Computed values

| formula | system | theory | remark | decadic logarithm of the complexation constant at 25 °C |
|---|---|---|---|---|
| aqueous complex formation ([Ca(H2O)9]^2+ + HPO4^2- = [Ca(HPO4)(H2O)7] + 2 H2O) | ligand, in any protonation state: phosphate | PBE0-D3(BJ)/SMD//B3LYP-D4 with no outer waters | the same calculation in ωB97M-V/SMD missed its lab check; the method's mean absolute error on like measurements is 8.8 log units | 13.3 |